Computed values

PBEsol ΔSCF on r²SCAN+rVV10 geometries run on hydroxylated (0001) surface of wurtzite ZnO with 5.6 bridging OH groups per nm², surface Zn atom (bonded to 4 O; 1.3 Å below the adsorbate-free surface's top heavy atom; one of 3 alike) beside the adsorbed product of the step OH* + EtSH → SEt* + H2O, θ = 0.92 nm⁻² (remark: its lab check passed, but had no case like this; the slab has an unscreened polarization field; the slab's own field lowers the top's lines by roughly 0.2 eV against the substrate's; its calibration, in a metal, may not carry over; the product may have lower forms) finished: zinc 2p3/2 ionisation energy referred to the adsorbate-free surface's vacuum level after calibration against a single measured line = 1024.60 eV
HSE06 ΔSCF on r²SCAN+rVV10 geometries run on bare a-InGaZnO4 surface, surface Zn atom (bonded to 4 O; 1.7 Å below the adsorbate-free surface's top heavy atom) beside reacted ZnMe2 (split into CH3Zn (on O) and CH3 (on In)), θ = 0.86 nm⁻² (remark: its lab check passed, but had no case like this; one small patch, and a learned potential made the glass; its calibration, in a metal, may not carry over; other products may be lower) finished: zinc 2p3/2 ionisation energy referred to the adsorbate-free surface's vacuum level after calibration against a single measured line = 1027.65 eV